Calculated properties

hydroxylated wurtzite ZnO(0001) surface with 5.6 OH per nm² in bridge sites, Zn atom (in CH3Zn; bonded to C, and to 2 O of the surface) of the adsorbed product of the step O-H* + ZnMe2 → O-ZnMe* + CH4, coverage = 0.92/nm2
functional: PBEsol ΔSCF on r2SCAN+rVV10 geometries
remark: its lab check passed, but had no case like this; the slab has an unscreened polarization field; the slab's own field lowers the top's lines by roughly 0.2 eV against the substrate's; its calibration, in a metal, may not carry over; the product may have lower forms
core-level Zn 2p3/2 binding energy (from the vacuum level of the adsorbate-free surface, calibrated to one measured line): 1024.84 eV

(010)-oriented β-Ga2O3 with a hydroxylated surface (terminal OH: 5.8 × 10¹⁴ cm⁻², bridging OH: 5.8 × 10¹⁴ cm⁻²), Zn atom (bonded to 4 O of the surface) of the adsorbed product of the step O-H* + O-ZnEt* → (O)2Zn* + C2H6 (earlier: ZnEt2 binds at O-H and loses Et as C2H6), coverage = 0.73/nm2
functional: HSE06 ΔSCF on r2SCAN+rVV10 geometries
remark: its lab check passed, but had no case like this; its calibration, in a metal, may not carry over; the product may have lower forms
core-level Zn 2p3/2 binding energy (from the vacuum level of the adsorbate-free surface, calibrated to one measured line): 1027.20 eV